First-principles data

## Si3N4/Si(111) stack, N vacancy (charge +1; 4.2 Å into the amorphous Si3N4 from the interface; nearest its centre are Si at 1.3 Å, Si at 1.7 Å and N at 2.4 Å) in a stack
PBEsol on HSE06 geometries results
remark: atoms' shifts narrowly missed their lab check; one small model of the interface; atoms move off their sites
defect-induced ΔE_B(N 1s) (initial state, one atom 3.3 Å from the defect center, higher of 2 distinct values there): 0.85 eV
defect-induced N 1s BE shift in the initial-state approximation (one atom, 3.4 Å from the defect center): -0.01 eV
defect-induced Si 2p BE shift in the initial-state approximation (one atom, 3.4 Å from the defect center): 1.24 eV
defect-induced N 1s BE shift in the initial-state approximation (one atom, 3.5 Å from the defect center): 0.60 eV

## Al2O3/Al0.25Ga0.75N(0001) interface, N vacancy (charge 0; spin moment 1 μB; 4.0 Å into the Al0.25Ga0.75N from the interface at the Ga face (0001) of Al0.25Ga0.75N; nearest its centre are Ga at 1.9 Å, Al at 1.9 Å and Ga at 2.0 Å) in a stack
PBEsol on HSE06 geometries results
remark: atoms' shifts narrowly missed their lab check; one small model of the interface; the glass has partly ordered
defect-induced initial-state N 1s binding-energy shift for one atom 3.3 Å from the defect center (lower-valued of 2 site types at that distance): -0.14 eV
defect-induced ΔE_B(N 1s) (initial state, one atom 3.3 Å from the defect center, higher of 2 distinct values there): -0.05 eV